Relaxed structures from a DFT study of Cd on Ga's site at the perfect basal screw dislocation in GaN (P63mc)

They can include metastable forms and reference structures, such as a clean host or a free molecule. Learned potentials proposed many of the starting structures, and made any amorphous part.

The defect in the perfect supercell (CdGa287N288, net moment 1 μB), relaxed in r2SCAN:
576
Lattice="16.5425 -15.5511 0 16.5425 15.5511 0 0 0 12.7345" pbc="T T T"
N 20.24 -10.971 0.001
N 12.864 -8.416 0
N 18.381 -8.416 -0.001
N 23.895 -8.416 0
Ga 9.191 -7.781 0
Ga 14.701 -7.772 -0.001
Ga 20.218 -7.779 0
N 9.192 -5.828 0.001
N 14.703 -5.82 0
N 20.219 -5.824 0
N 25.733 -5.827 -0.001
Ga 7.353 -5.191 0.002
Ga 12.865 -5.186 0
Ga 18.38 -5.188 0
Ga 23.895 -5.186 -0.001
N 7.354 -3.238 0.003
N 12.867 -3.233 0.001
N 18.38 -3.234 0
N 23.894 -3.234 -0.001
Ga 3.71 -2.623 0.006
Ga 9.192 -2.598 0.002
Ga 14.705 -2.596 0
Ga 20.218 -2.596 0
N 3.889 -0.724 0.015
N 9.201 -0.645 0.002
N 14.706 -0.643 0
N 20.218 -0.643 -0.001
Ga 7.361 -0.008 0.005
Ga 12.869 -0.005 0.001
Ga 18.38 -0.006 0
N 7.355 1.947 0.002
N 12.867 1.948 0.001
N 18.38 1.947 0
N 23.894 1.948 -0.001
Ga 3.689 2.626 0.004
Ga 9.192 2.587 0.002
Ga 14.705 2.586 0
Ga 20.218 2.585 0
N 9.192 4.54 0.001
N 14.704 4.538 0
N 20.219 4.537 0
N 25.733 4.539 -0.001
Ga 7.354 5.181 0.001
Ga 12.866 5.175 0
Ga 18.381 5.175 0
Ga 23.895 5.176 0
N 12.864 7.127 0
N 18.381 7.127 0
N 23.896 7.128 0
Ga 9.191 7.771 0
Ga 14.702 7.761 0
Ga 20.219 7.766 0.001
N 14.699 9.71 -0.001
N 20.22 9.719 0.002
Ga 18.382 10.362 -0.001
N 15.622 -13.599 1.591
Ga 17.456 -12.922 1.6
N 11.946 -11.01 1.59
N 17.451 -10.97 1.609
Ga 15.616 -10.356 1.593
Ga 21.145 -10.356 1.597
N 10.109 -8.419 1.592
N 15.618 -8.405 1.591
N 21.141 -8.405 1.596
Ga 11.947 -7.779 1.592
Ga 17.462 -7.779 1.59
Ga 22.979 -7.775 1.593
N 6.44 -5.836 1.594
N 11.948 -5.826 1.592
N 17.461 -5.824 1.592
N 22.977 -5.823 1.591
Ga 10.11 -5.189 1.593
Ga 15.624 -5.187 1.592
Ga 21.138 -5.187 1.591
Ga 26.651 -5.189 1.591
N 4.609 -3.262 1.61
N 10.111 -3.236 1.594
N 15.623 -3.233 1.592
N 21.137 -3.233 1.591
N 26.649 -3.236 1.591
Ga 6.44 -2.599 1.599
Ga 11.948 -2.596 1.593
Ga 17.462 -2.596 1.592
Ga 22.975 -2.596 1.591
Ga 28.487 -2.598 1.59
N 6.479 -0.647 1.616
N 11.952 -0.643 1.593
N 17.462 -0.643 1.592
N 22.974 -0.643 1.591
N 28.484 -0.644 1.588
Ga 4.641 -0.007 1.605
Ga 10.115 -0.005 1.595
Ga 15.624 -0.005 1.592
Ga 21.136 -0.006 1.591
Ga 26.647 -0.005 1.588
Ga 32.136 0 1.599
N 10.111 1.948 1.594
N 15.624 1.948 1.592
N 21.137 1.947 1.591
N 26.651 1.948 1.59
N 4.603 1.951 1.594
Ga 6.439 2.59 1.596
Ga 11.949 2.586 1.593
Ga 17.462 2.585 1.592
Ga 22.975 2.585 1.591
Ga 28.489 2.589 1.588
N 6.438 4.544 1.595
N 11.948 4.539 1.593
N 17.462 4.537 1.592
N 22.976 4.538 1.591
Ga 10.11 5.179 1.592
Ga 15.624 5.175 1.592
Ga 21.138 5.175 1.591
Ga 26.651 5.179 1.591
N 10.109 7.132 1.592
N 15.624 7.128 1.592
N 21.139 7.127 1.592
Ga 11.947 7.769 1.591
Ga 17.462 7.766 1.591
Ga 22.979 7.764 1.592
N 11.946 9.722 1.591
N 17.462 9.72 1.591
Ga 15.617 10.345 1.59
Ga 21.143 10.346 1.6
N 15.607 12.292 1.59
Ga 17.45 12.916 1.613
N 0.814 -0.728 1.774
N 18.381 -13.599 3.183
Ga 14.701 -12.96 3.182
N 14.7 -11.007 3.184
N 20.219 -11.005 3.184
Ga 12.864 -10.37 3.183
Ga 18.382 -10.355 3.19
N 12.865 -8.417 3.184
N 18.383 -8.405 3.187
N 23.896 -8.417 3.185
Ga 9.191 -7.782 3.184
Ga 14.702 -7.775 3.185
Ga 20.221 -7.771 3.186
N 9.193 -5.829 3.185
N 14.704 -5.822 3.185
N 20.219 -5.82 3.184
N 25.733 -5.827 3.183
Ga 7.355 -5.192 3.186
Ga 12.866 -5.187 3.184
Ga 18.38 -5.186 3.183
Ga 23.895 -5.187 3.184
N 7.36 -3.24 3.19
N 12.867 -3.234 3.185
N 18.38 -3.233 3.184
N 23.893 -3.234 3.183
N 29.404 -3.238 3.183
Ga 3.681 -2.605 3.186
Ga 9.195 -2.598 3.188
Ga 14.705 -2.596 3.184
Ga 20.218 -2.597 3.183
Ga 25.731 -2.597 3.182
N 3.684 -0.647 3.187
N 9.208 -0.645 3.193
N 14.707 -0.643 3.184
N 20.218 -0.643 3.183
N 25.73 -0.644 3.181
N 31.219 -0.647 3.196
Ga 1.847 0 3.209
Ga 7.375 -0.003 3.199
Ga 12.869 -0.005 3.185
Ga 18.38 -0.006 3.183
Ga 23.892 -0.005 3.182
Ga 29.39 -0.002 3.184
N 12.867 1.948 3.185
N 18.38 1.947 3.184
N 23.894 1.948 3.183
N 7.359 1.951 3.19
N 29.404 1.95 3.182
Ga 3.678 2.591 3.182
Ga 9.195 2.589 3.187
Ga 14.705 2.586 3.184
Ga 20.218 2.585 3.183
Ga 25.732 2.587 3.182
N 9.194 4.542 3.186
N 14.704 4.538 3.184
N 20.219 4.538 3.184
N 25.733 4.539 3.183
Ga 7.356 5.181 3.186
Ga 12.866 5.177 3.184
Ga 18.38 5.175 3.183
Ga 23.895 5.176 3.184
N 12.865 7.13 3.184
N 18.38 7.127 3.184
N 23.896 7.129 3.185
Ga 9.191 7.771 3.184
Ga 14.704 7.765 3.185
Ga 20.22 7.76 3.186
N 14.702 9.717 3.186
N 20.222 9.709 3.189
Ga 18.386 10.344 3.189
Ga 12.864 10.359 3.183
N 18.391 12.291 3.197
Ga 14.7 12.95 3.182
N 15.624 -13.603 4.772
Ga 17.462 -12.958 4.775
N 11.945 -11.01 4.775
N 17.461 -11.006 4.777
Ga 15.623 -10.369 4.774
Ga 21.139 -10.369 4.776
N 10.109 -8.419 4.776
N 15.623 -8.415 4.775
N 21.139 -8.416 4.776
Ga 11.947 -7.78 4.776
Ga 17.461 -7.774 4.777
Ga 22.976 -7.779 4.776
N 6.435 -5.83 4.777
N 11.948 -5.827 4.776
N 17.461 -5.822 4.776
N 22.975 -5.826 4.775
Ga 10.11 -5.189 4.777
Ga 15.623 -5.185 4.776
Ga 21.138 -5.185 4.776
Ga 26.651 -5.189 4.775
N 4.6 -3.238 4.781
N 10.113 -3.236 4.779
N 15.624 -3.233 4.776
N 21.137 -3.233 4.775
N 26.649 -3.236 4.774
Ga 6.438 -2.599 4.779
Ga 11.95 -2.597 4.778
Ga 17.462 -2.596 4.775
Ga 22.974 -2.596 4.774
Ga 28.487 -2.598 4.774
N 0.916 -0.648 4.796
N 6.441 -0.644 4.781
N 11.955 -0.644 4.779
N 17.462 -0.643 4.775
N 22.973 -0.643 4.773
N 28.479 -0.645 4.775
Ga 4.604 -0.005 4.779
Ga 10.119 -0.004 4.782
Ga 15.625 -0.005 4.776
Ga 21.136 -0.005 4.774
Ga 26.643 -0.004 4.774
Ga 32.163 -0.006 4.773
N 4.597 1.949 4.777
N 10.113 1.949 4.779
N 15.624 1.948 4.776
N 21.137 1.947 4.775
N 26.649 1.948 4.774
Ga 6.436 2.589 4.778
Ga 11.95 2.587 4.777
Ga 17.462 2.585 4.775
Ga 22.974 2.586 4.774
Ga 28.487 2.589 4.774
N 6.434 4.543 4.777
N 11.949 4.54 4.777
N 17.462 4.538 4.776
N 22.976 4.538 4.775
Ga 10.111 5.179 4.777
Ga 15.624 5.175 4.776
Ga 21.138 5.175 4.776
Ga 26.65 5.179 4.775
N 10.11 7.132 4.776
N 15.623 7.128 4.776
N 21.139 7.126 4.778
Ga 11.947 7.77 4.776
Ga 17.461 7.763 4.777
Ga 22.976 7.768 4.776
N 11.946 9.723 4.775
N 17.46 9.715 4.778
Ga 15.624 10.359 4.774
Ga 21.14 10.359 4.778
N 15.624 12.313 4.773
Ga 17.464 12.948 4.777
N 18.383 -13.598 6.366
Ga 14.703 -12.964 6.365
N 14.703 -11.01 6.365
N 20.219 -11.008 6.368
Ga 12.866 -10.371 6.366
Ga 18.381 -10.368 6.367
N 12.866 -8.418 6.367
N 18.381 -8.415 6.367
N 23.895 -8.418 6.368
Ga 9.19 -7.781 6.367
Ga 14.704 -7.778 6.367
Ga 20.219 -7.778 6.367
N 9.191 -5.828 6.368
N 14.704 -5.825 6.367
N 20.218 -5.824 6.367
N 25.732 -5.827 6.366
Ga 7.353 -5.19 6.369
Ga 12.867 -5.188 6.368
Ga 18.381 -5.185 6.367
Ga 23.894 -5.188 6.367
N 7.356 -3.237 6.371
N 12.869 -3.235 6.369
N 18.381 -3.232 6.367
N 23.892 -3.235 6.366
N 29.407 -3.237 6.365
Ga 3.678 -2.599 6.37
Ga 9.193 -2.597 6.37
Ga 14.706 -2.596 6.368
Ga 20.218 -2.595 6.367
Ga 25.729 -2.597 6.365
N 3.682 -0.644 6.37
N 9.195 -0.643 6.37
N 14.708 -0.643 6.368
N 20.218 -0.643 6.367
N 25.724 -0.644 6.363
N 31.239 -0.645 6.361
Ga 1.847 0.002 6.367
Ga 7.357 -0.004 6.371
Ga 12.872 -0.004 6.369
Ga 18.38 -0.005 6.367
Ga 23.889 -0.005 6.365
Ga 29.402 -0.005 6.364
N 7.354 1.949 6.37
N 12.868 1.948 6.369
N 18.38 1.947 6.367
N 23.892 1.948 6.366
N 29.407 1.949 6.364
Ga 3.679 2.591 6.369
Ga 9.192 2.588 6.369
Ga 14.706 2.586 6.368
Ga 20.218 2.584 6.367
Ga 25.729 2.588 6.365
N 9.191 4.541 6.368
N 14.705 4.538 6.367
N 20.219 4.536 6.367
N 25.731 4.54 6.366
Ga 7.353 5.18 6.368
Ga 12.868 5.178 6.368
Ga 18.381 5.175 6.367
Ga 23.894 5.178 6.367
N 12.867 7.131 6.367
N 18.382 7.127 6.367
N 23.895 7.13 6.368
Ga 9.19 7.771 6.367
Ga 14.704 7.769 6.367
Ga 20.22 7.766 6.368
N 14.704 9.722 6.366
N 20.22 9.72 6.369
Ga 12.866 10.361 6.366
Ga 18.381 10.357 6.368
N 18.383 12.309 6.367
Ga 14.703 12.952 6.366
N 0.914 -0.647 7.93
N 28.473 -0.645 7.947
N 15.622 -13.603 7.956
Ga 17.46 -12.96 7.958
N 11.944 -11.009 7.956
N 17.461 -11.006 7.956
Ga 15.622 -10.369 7.957
Ga 21.138 -10.37 7.96
N 10.109 -8.419 7.959
N 15.623 -8.415 7.958
N 21.138 -8.416 7.958
Ga 11.946 -7.78 7.958
Ga 17.461 -7.774 7.957
Ga 22.976 -7.779 7.959
N 6.434 -5.83 7.96
N 11.948 -5.827 7.959
N 17.461 -5.822 7.958
N 22.975 -5.826 7.959
Ga 10.11 -5.189 7.96
Ga 15.623 -5.185 7.958
Ga 21.138 -5.186 7.958
Ga 26.651 -5.189 7.958
N 4.598 -3.238 7.961
N 10.112 -3.236 7.96
N 15.624 -3.233 7.959
N 21.137 -3.233 7.958
N 26.648 -3.237 7.956
Ga 6.436 -2.598 7.962
Ga 11.95 -2.597 7.96
Ga 17.462 -2.596 7.959
Ga 22.974 -2.596 7.958
Ga 28.485 -2.598 7.955
N 6.438 -0.644 7.961
N 11.953 -0.644 7.959
N 17.462 -0.643 7.959
N 22.973 -0.643 7.958
Ga 4.599 -0.005 7.965
Ga 10.117 -0.004 7.958
Ga 15.625 -0.005 7.96
Ga 21.136 -0.005 7.959
Ga 26.641 -0.004 7.953
Ga 32.159 -0.008 7.954
N 4.595 1.95 7.963
N 10.112 1.949 7.96
N 15.624 1.948 7.96
N 21.137 1.947 7.959
N 26.647 1.949 7.956
Ga 6.434 2.589 7.962
Ga 11.95 2.587 7.96
Ga 17.462 2.585 7.959
Ga 22.974 2.586 7.958
Ga 28.485 2.589 7.955
N 6.434 4.542 7.96
N 11.948 4.54 7.959
N 17.462 4.537 7.959
N 22.976 4.538 7.958
Ga 10.111 5.179 7.959
Ga 15.623 5.175 7.959
Ga 21.138 5.175 7.958
Ga 26.65 5.179 7.957
N 10.11 7.132 7.959
N 15.623 7.127 7.958
N 21.139 7.127 7.958
Ga 11.947 7.769 7.958
Ga 17.461 7.764 7.958
Ga 22.976 7.768 7.959
N 11.945 9.722 7.957
N 17.459 9.715 7.956
Ga 15.623 10.359 7.959
Ga 21.139 10.36 7.96
N 15.623 12.313 7.958
Ga 17.462 12.951 7.958
N 18.377 -13.599 9.549
Ga 14.698 -12.961 9.546
N 14.699 -11.007 9.547
Ga 12.863 -10.37 9.548
Ga 18.381 -10.356 9.544
N 12.864 -8.417 9.55
N 18.383 -8.405 9.546
Ga 14.702 -7.774 9.549
Ga 20.22 -7.772 9.549
N 14.704 -5.822 9.55
N 20.219 -5.82 9.55
N 25.732 -5.827 9.55
Ga 23.895 -5.187 9.55
N 23.893 -3.234 9.55
N 29.401 -3.24 9.546
Ga 25.731 -2.597 9.549
N 9.203 -0.645 9.549
N 25.728 -0.644 9.548
N 31.203 -0.646 9.522
Ga 1.83 -0.003 9.528
Ga 7.368 -0.002 9.544
Ga 23.892 -0.005 9.55
Ga 29.384 -0.002 9.538
N 23.893 1.948 9.55
N 29.401 1.951 9.546
Ga 25.731 2.587 9.549
N 25.732 4.54 9.55
Ga 14.703 7.765 9.549
N 14.701 9.716 9.546
N 20.221 9.711 9.549
Ga 18.384 10.347 9.546
Ga 12.864 10.36 9.549
N 18.388 12.292 9.538
Ga 14.696 12.953 9.548
N 20.218 -11.005 9.553
N 23.896 -8.417 9.55
Ga 9.19 -7.781 9.551
N 9.192 -5.828 9.551
Ga 7.354 -5.191 9.552
Ga 12.866 -5.187 9.551
Ga 18.38 -5.186 9.551
N 7.357 -3.239 9.551
N 12.867 -3.234 9.552
N 18.38 -3.233 9.551
Ga 3.676 -2.601 9.555
Ga 9.194 -2.598 9.552
Ga 14.705 -2.596 9.552
Ga 20.218 -2.597 9.551
N 3.676 -0.645 9.556
N 14.706 -0.643 9.551
N 20.218 -0.643 9.551
Ga 12.869 -0.005 9.552
Ga 18.381 -0.006 9.551
N 12.867 1.948 9.552
N 18.381 1.947 9.551
N 7.357 1.95 9.55
Ga 3.674 2.59 9.557
Ga 9.194 2.589 9.552
Ga 14.705 2.585 9.551
Ga 20.218 2.585 9.551
N 9.193 4.541 9.551
N 14.704 4.538 9.551
N 20.219 4.538 9.551
Ga 7.355 5.181 9.551
Ga 12.866 5.177 9.551
Ga 18.38 5.175 9.551
Ga 23.894 5.177 9.55
N 12.865 7.129 9.55
N 18.38 7.127 9.551
N 23.895 7.129 9.55
Ga 9.191 7.771 9.55
Ga 20.22 7.761 9.55
N 0.803 -0.722 10.965
N 15.618 -13.599 11.135
Ga 17.451 -12.922 11.133
N 11.946 -11.009 11.141
N 17.449 -10.969 11.124
Ga 15.615 -10.355 11.137
Ga 21.144 -10.357 11.139
N 10.109 -8.419 11.142
N 15.617 -8.405 11.142
N 21.141 -8.406 11.139
Ga 11.946 -7.779 11.142
Ga 17.462 -7.779 11.143
Ga 22.978 -7.775 11.142
N 6.438 -5.835 11.144
N 11.947 -5.826 11.143
N 17.461 -5.824 11.142
N 22.977 -5.823 11.142
Ga 10.11 -5.189 11.143
Ga 15.624 -5.187 11.142
Ga 21.138 -5.187 11.143
Ga 26.651 -5.189 11.141
N 4.606 -3.259 11.132
N 10.111 -3.236 11.144
N 15.624 -3.233 11.143
N 21.137 -3.234 11.142
N 26.648 -3.236 11.141
Ga 6.438 -2.598 11.143
Ga 11.948 -2.596 11.144
Ga 17.462 -2.596 11.143
Ga 22.975 -2.597 11.142
Ga 28.487 -2.598 11.139
N 6.468 -0.646 11.132
N 11.951 -0.643 11.143
N 17.462 -0.643 11.143
N 22.974 -0.643 11.142
N 28.482 -0.644 11.139
Ga 4.626 -0.005 11.14
Ga 10.114 -0.005 11.144
Ga 15.624 -0.005 11.143
Ga 21.136 -0.006 11.142
Ga 26.646 -0.005 11.141
Ga 32.135 -0.006 11.108
N 10.111 1.948 11.144
N 15.624 1.948 11.143
N 21.137 1.947 11.142
N 26.649 1.948 11.141
N 4.599 1.951 11.146
Ga 6.437 2.589 11.145
Ga 11.948 2.586 11.144
Ga 17.462 2.585 11.143
Ga 22.975 2.586 11.142
Ga 28.488 2.589 11.14
N 6.438 4.543 11.142
N 11.947 4.538 11.143
N 17.462 4.537 11.143
N 22.976 4.538 11.142
Ga 10.11 5.179 11.143
Ga 15.624 5.175 11.142
Ga 21.138 5.175 11.143
Ga 26.651 5.179 11.142
N 10.109 7.132 11.143
N 15.623 7.128 11.142
N 21.139 7.128 11.144
Ga 11.947 7.768 11.142
Ga 17.462 7.766 11.143
Ga 22.978 7.765 11.143
N 11.946 9.721 11.141
N 17.461 9.719 11.143
Ga 15.615 10.347 11.141
Ga 21.142 10.347 11.139
N 15.603 12.291 11.139
Ga 17.442 12.93 11.118
N 18.38 -13.379 12.732
Ga 14.706 -12.96 12.73
N 14.704 -11.005 12.733
Ga 12.866 -10.37 12.733
Ga 18.381 -10.38 12.733
N 29.403 -3.238 12.732
Ga 25.731 -2.597 12.733
N 25.729 -0.644 12.732
N 31.242 -0.646 12.728
Cd 1.849 0.01 12.719
Ga 23.892 -0.005 12.733
Ga 29.403 -0.005 12.729
N 29.408 1.949 12.732
Ga 25.731 2.587 12.733
Ga 12.864 10.36 12.733
N 18.383 12.325 12.733
Ga 14.702 12.947 12.73
